Calculated properties

ωB97M-V//ωB97X-D3(BJ) gives the homogeneous gas reaction in which TaHF₄ and BH₃ swap ligands to yield TaH₂F₃ and BH₂F (remark: not checked against measurements) a H(products) − H(reactants) at 298 K of 36.1 kJ/mol, a free enthalpy of reaction Δ_rG at 100 °C and 1 bar of 30.9 kJ/mol, a free enthalpy of reaction Δ_rG at 200 °C and 1 bar of 29.6 kJ/mol, a free enthalpy of reaction Δ_rG at 300 °C and 1 bar of 28.5 kJ/mol and a free enthalpy of reaction Δ_rG at 400 °C and 1 bar of 27.5 kJ/mol.

HISS predicts that interstitial nitrogen (Nᵢ) in 2H-AlN (total magnetic moment 1 μB for q = 0 and 0 μB for q = -1) (remark: other motions may carry the capture; such barriers missed their lab check, and real ones can be far lower) has an E_b (Marcus), electron capture, q = 0 of 0.73 eV.

DFT (PBEsol) gives the band of the antisymmetric C-H stretch of CH3 bonded to C (one mode per cell) at the reacting site before the step Et* → CH2=CH2* + H* (earlier: Et is adsorbed alone) on bare Mo(110) surface (in-plane cell area of 1.1 nm²) (remark: such values missed their lab check in r2SCAN+rVV10) a harmonic frequency ω of 3055 cm^-1.

r2SCAN+rVV10 gives the ligand transfer Cl* + Hdmae → dmae* + HCl (dmae = 2-dimethylaminoethoxide), which hands dmae to a top Mg atom (originally bonded to 5 Cl) on MgCl₂(10-14) surface (surface area of 1.56 nm² per cell) (remark: not checked against measurements) an energy of adsorption before the reaction step (negative if bound) of -1.52 eV, a reaction energy before product desorption, relative to the separated reactants of -0.71 eV and a ΔE_r between separated reactants and separated products, surface in its lowest-lying structure found of -0.70 eV.